Crystal	System	Method	Remark	Result
the reaction RuO2* → RuO* + O* on Ru(10-11)	-	harmonic transition-state theory on optB88-vdW//rev-vdW-DF2	the same calculation in rev-vdW-DF2 missed its lab check on barriers	base-10 logarithm of the forward reaction rate constant in s⁻¹ at 200 °C 6.2; base-10 logarithm of the forward reaction rate constant in s⁻¹ at 300 °C 7.5; base-10 logarithm of the forward reaction rate constant in s⁻¹ at 400 °C 8.4; 300 °C reverse rate constant per site at unit coverages, log10(k/s⁻¹) 6.6; log10 of the reactive sticking coefficient at 300 °C 0.0
decomposition of surface-bound N2H4 to surface-bound NH2NH and H on Mo(110) with 10.7 coadsorbed F atoms per nm²	lateral cell area: 1.12 nm²	harmonic transition-state theory on rev-vdW-DF2	this method missed its lab check on clean surfaces' barriers; the layer has a lower arrangement that the search missed; the layer rearranges into a higher form than its reference, and a lower one may exist	base-10 logarithm of the forward reaction rate constant in s⁻¹ at 200 °C 3.2; base-10 logarithm of the forward reaction rate constant in s⁻¹ at 300 °C 4.9; base-10 logarithm of the forward reaction rate constant in s⁻¹ at 400 °C 6.2; 300 °C reverse rate constant per site at unit coverages, log10(k/s⁻¹) -2.0
dissociation of Rh(hfac)(CO)* into Rh(CO)* and hfac* on Rh(111)	hfac: hexafluoroacetylacetonate	harmonic transition-state theory on optB88-vdW//rev-vdW-DF2	the same calculation in rev-vdW-DF2 missed its lab check on barriers	base-10 logarithm of the forward reaction rate constant in s⁻¹ at 200 °C 5.1; base-10 logarithm of the forward reaction rate constant in s⁻¹ at 300 °C 6.4; base-10 logarithm of the forward reaction rate constant in s⁻¹ at 400 °C 7.4; 300 °C reverse rate constant per site at unit coverages, log10(k/s⁻¹) 8.7
reaction Ir(EtCp)* + O* → Ir(cyclo[C(CHCH3)CHCHCHCH])* + OH* on Ir(211)	-	harmonic transition-state theory on optB88-vdW//rev-vdW-DF2	the same calculation in rev-vdW-DF2 missed its lab check on barriers	log₁₀(k1/s⁻¹), forward step, per site with θ = 1 for each adsorbed reactant, T = 200 °C 1.9; log₁₀(k1/s⁻¹), forward step, per site with θ = 1 for each adsorbed reactant, T = 300 °C 4.0; log₁₀(k1/s⁻¹), forward step, per site with θ = 1 for each adsorbed reactant, T = 400 °C 5.4; 300 °C reverse rate constant per site at unit coverages, log10(k/s⁻¹) -0.2